Calculated properties

[r²SCAN-L] Ru₂Al₃ [I4/mmm]: D(E) averaged from about 0.4 eV below to about 0.4 eV above E_F = 0.324 states/eV per atom
[GGA-PBEsol] YRhBi₂ [C2/m]: D(E) averaged from about 0.4 eV below to about 0.4 eV above E_F = 0.687 states/eV per atom
[BEEF-vdW] Ti5Mo3C2N2 [C2], B substituting for C (next to 3 Mo and 3 Ti), 1 in 6: D(E) averaged from about 0.4 eV below to about 0.4 eV above E_F = 0.670 states/eV per atom
[SG4] CrMnFeGa [F4̄3m]: D(E) averaged from about 0.4 eV below to about 0.4 eV above E_F = 0.977 states/eV per atom
[TASK] germanium diphosphide (GeP₂) [Pa3̄]: D(E) averaged from about 0.4 eV below to about 0.4 eV above E_F = 0.198 states/eV per atom
[r²SCAN+D3(BJ)-ATM+SOC] Zr₂V₃W [R3̄m], neutral zirconium vacancy, 24 atoms/cell: D(E) averaged from about 0.4 eV below to about 0.4 eV above E_F = 1.329 states/eV per atom
[r²SCAN] NbMo₆ [R3̄]: D(E) averaged from about 0.4 eV below to about 0.4 eV above E_F = 0.529 states/eV per atom
[BEEF-vdW] orthorhombic SrCuO₂, antimony-for-copper substitution, site fraction 1/8: D(E) averaged from about 0.4 eV below to about 0.4 eV above E_F = 0.233 states/eV per atom
[GGA-PBEsol] Nb15In [Pm-3m], neutral Nb vacancy (site 2 of 4), 32-atom cell: D(E) averaged from about 0.4 eV below to about 0.4 eV above E_F = 1.082 states/eV per atom
[r²SCAN] Y₅Ge₃ [P6₃/mcm]: D(E) averaged from about 0.4 eV below to about 0.4 eV above E_F = 0.524 states/eV per atom
[HSE06+D3(BJ)] W₃VS₇Te [P1], tantalum-for-tungsten substitution (next to 6 S), site fraction 1/6: D(E) averaged from about 0.4 eV below to about 0.4 eV above E_F = 0.248 states/eV per atom
[HSE06+D3(BJ)] ZrMo₃S₅Te₃ [P3m1]: D(E) averaged from about 0.4 eV below to about 0.4 eV above E_F = 0.155 states/eV per atom, spin polarization around the Fermi energy = 34.40 %, largest on-site spin moment = 0.338 Bohr magnetons
[GGA-PBEsol] La₃Ag₂NiSn₃ [P6̄2m]: D(E) averaged from about 0.4 eV below to about 0.4 eV above E_F = 0.671 states/eV per atom
[r²SCAN+rVV10+SOC] Ti₃TaWC₅ [R3m]: D(E) averaged from about 0.4 eV below to about 0.4 eV above E_F = 0.284 states/eV per atom
[r²SCAN] Ba₃Nb₄O₁₂ [Im3̄m], strontium-for-barium substitution, site fraction 1/6 (remark: doubtful): D(E) averaged from about 0.4 eV below to about 0.4 eV above E_F = 0.177 states/eV per atom
[r²SCAN+rVV10] Ir₄CoAl₅ [P4/mmm]: D(E) averaged from about 0.4 eV below to about 0.4 eV above E_F = 0.193 states/eV per atom, spin polarization around the Fermi energy = 29.23 %, largest on-site spin moment = 0.806 Bohr magnetons
[rVV10] h-gallium monotelluride: D(E) averaged from about 0.4 eV below to about 0.4 eV above E_F = 0.050 states/eV per atom
[HSE12s] Sr₅Ag₂Zn [Fmmm], yttrium-for-strontium substitution (9-fold site), site fraction 1/20: D(E) averaged from about 0.4 eV below to about 0.4 eV above E_F = 0.728 states/eV per atom
[HISS] ordered Hf₀.₅Zr₀.₅C [P3̄m1], neutral zirconium vacancy (site 1 of 2), 36 atoms/cell: D(E) averaged from about 0.4 eV below to about 0.4 eV above E_F = 0.224 states/eV per atom
[r²SCAN+D3(BJ)-ATM] LaRuNAs [P4/nmm]: D(E) averaged from about 0.4 eV below to about 0.4 eV above E_F = 0.389 states/eV per atom
[MS1] Ta4MoS3Se7 [Cm], N substituting for S (site 1 of 3), 1 in 9: D(E) averaged from about 0.4 eV below to about 0.4 eV above E_F = 0.485 states/eV per atom
[HSEsol] La₂Zn₂Al₃ [Cmcm], yttrium-for-lanthanum substitution (12-fold site), dopant: Y, 12.5%: D(E) averaged from about 0.4 eV below to about 0.4 eV above E_F = 0.395 states/eV per atom
[LDA+SOC] V-phase Sc₂AlSi₂: D(E) averaged from about 0.4 eV below to about 0.4 eV above E_F = 0.374 states/eV per atom
[r²SCAN] Nb₅Se₄ [I4/m], nitrogen-for-selenium substitution, site fraction 1/12: D(E) averaged from about 0.4 eV below to about 0.4 eV above E_F = 0.493 states/eV per atom